Computed values

| Crystal | Symmetry | Theory | Total (electronic + ionic) dielectric constant |
|---|---|---|---|
| MoO₅Zr | No. 62 | r²SCANh | 22.4 |